{"compound": "clean (111) facet of Cu", "system": "inhibitor layer of (dimethylamino)trimethylsilane (bound by SiMe3(NMe2) → SiC5H14N* + ½ H2), slab cell with a surface area of 1.48 nm²", "method": "r2SCAN+rVV10", "remark": "this method missed its lab check on layers' densities and losses; the full layer is unfavourable at 200 °C and 100 Pa; the full layer's count is a toss-up; this layer may not form", "saturation coverage (until sites run out or further molecules gain over 0.5 eV less than the first) [molecules per nm²]": 2.0}
{"compound": "amorphous Si3N4 with 4.3 NH2 and 4.3 NH per 100 Å² of surface", "system": "inhibitor layer of isopropanol (bound by iPrOH → C3H7O* + H*, opening a bond of the surface), slab cell with a surface area of 1.16 nm²", "method": "ωB97M-V//r2SCAN+rVV10", "remark": "r2SCAN+rVV10 missed its lab check on layers' densities and losses; one more molecule would fit; one patch of a glass that a learned potential made; sensitive to the site; the slab has a lower form; this layer may not form", "saturation coverage (until sites run out or further molecules gain over 0.8 eV less than the first) [molecules per nm²]": 1.7}
{"compound": "amorphous WO3 with 4.1 × 10¹⁴ OH/cm² (model of W native oxide)", "system": "inhibitor layer of pyridine (bound by pyridine + H* → C5H6N*), slab cell with a surface area of 1.46 nm²", "method": "optB88-vdW//r2SCAN+rVV10", "remark": "r2SCAN+rVV10 missed its lab check on layers' densities and losses; one more molecule would fit; one patch of a glass that a learned potential made; this layer may not form", "saturation coverage (until sites run out or further molecules gain over 0.5 eV less than the first) [molecules per nm²]": 1.4}
{"compound": "OH-terminated amorphous HfO2 (6.7 OH nm⁻²)", "system": "inhibitor layer of bis(dimethylamino)dimethylsilane (bound by SiMe2(NMe2)2 + H* → SiC4H12N* + C2H7N), slab cell with a surface area of 1.19 nm²", "method": "r2SCAN+rVV10", "remark": "this method missed its lab check on layers' densities and losses; one patch of a glass that a learned potential made; sensitive to the site; the full layer is bonded otherwise than a lone molecule", "saturation coverage (until sites run out or further molecules gain over 0.6 eV less than the first) [molecules per nm²]": 1.7}
{"compound": "OH-terminated amorphous SiO2 (4.1 OH nm⁻²)", "system": "inhibitor layer of pyrrole (bound by pyrrole + OH* → C4H4N* + H2O), slab cell with a surface area of 1.45 nm²", "method": "optB88-vdW//r2SCAN+rVV10", "remark": "r2SCAN+rVV10 missed its lab check on layers' densities and losses; one patch of a glass that a learned potential made; the full layer is unfavourable at 200 °C and 100 Pa; the slab has a lower form; this layer may not form", "saturation coverage (until sites run out or further molecules gain over 0.6 eV less than the first) [molecules per nm²]": 2.8}
{"compound": "bare Mo(110)", "system": "inhibitor layer of benzoic acid (bound by PhCOOH → C7H5O2* + ½ H2), 1.54 nm² cell", "method": "optB88-vdW//r2SCAN+rVV10", "remark": "r2SCAN+rVV10 missed its lab check on layers' densities and losses", "saturation coverage (until sites run out or further molecules gain over 2.0 eV less than the first) [molecules per nm²]": 2.0}
{"compound": "amorphous Al2O3 with 7.2 OH per nm²", "system": "inhibitor layer of isopropanol (bound by iPrOH + OH* → C3H7O* + H2O), 1.11 nm² cell", "method": "rev-vdW-DF2//r2SCAN+rVV10", "remark": "r2SCAN+rVV10 missed its lab check on layers' densities and losses; one patch of a glass that a learned potential made; the slab has a lower form", "saturation coverage (until sites run out or further molecules gain over 0.6 eV less than the first) [molecules per nm²]": 3.6}
{"compound": "clean (110) facet of W", "system": "inhibitor layer of benzaldehyde (bound by benzaldehyde → C7H5O* + ½ H2), slab cell with a surface area of 1.48 nm²", "method": "RPBE//r2SCAN+rVV10", "remark": "r2SCAN+rVV10 missed its lab check on layers' densities and losses", "saturation coverage (until sites run out or further molecules gain over 2.0 eV less than the first) [molecules per nm²]": 2.0}
{"compound": "Cu2O(100) with bridging OH at an areal density of 5.6/nm², standing in for copper's native oxide", "system": "inhibitor layer of acetylacetone (enol) (bound by Hacac + OH* → C5H7O2* + H2O), slab cell with a surface area of 1.43 nm²", "method": "r2SCAN+rVV10", "remark": "this method missed its lab check on layers' densities and losses", "saturation coverage (until sites run out or further molecules gain over 0.5 eV less than the first) [molecules per nm²]": 2.8}
{"compound": "clean (0001) facet of Ru", "system": "inhibitor layer of butanal (bound by butanal → C4H7O* + ½ H2), slab cell with a surface area of 1.57 nm²", "method": "rev-vdW-DF2//r2SCAN+rVV10", "remark": "r2SCAN+rVV10 missed its lab check on layers' densities and losses", "saturation coverage (until sites run out or further molecules gain over 1.3 eV less than the first) [molecules per nm²]": 3.8}
{"compound": "bare C54-TiSi2(001)", "system": "inhibitor layer of butanethiol (bound by BuSH → C4H9S* + H*), 1.57 nm² cell", "method": "optB88-vdW//r2SCAN+rVV10", "remark": "r2SCAN+rVV10 missed its lab check on layers' densities and losses; the slab has a lower form", "saturation coverage (until sites run out or further molecules gain over 1.4 eV less than the first) [molecules per nm²]": 5.1}
{"compound": "OH-terminated amorphous TiO2 (4.1 OH nm⁻²)", "system": "inhibitor layer of 3-hexyne (bound by hexyne + H* → C6H11*), slab cell with a surface area of 1.46 nm²", "method": "rev-vdW-DF2//r2SCAN+rVV10", "remark": "r2SCAN+rVV10 missed its lab check on layers' densities and losses; one patch of a glass that a learned potential made; sensitive to the site", "saturation coverage (until sites run out or further molecules gain over 0.7 eV less than the first) [molecules per nm²]": 2.7}
{"compound": "TiN(100) (clean surface)", "system": "inhibitor layer of butyl(dimethylamino)dimethylsilane (bound by SiMe2(nBu)(NMe2) → SiC8H20N* + ½ H2), slab cell with a surface area of 1.78 nm²", "method": "r2SCAN+rVV10", "remark": "this method missed its lab check on layers' densities and losses; this layer may not form", "saturation coverage (until sites run out or further molecules gain over 0.5 eV less than the first) [molecules per nm²]": 1.7}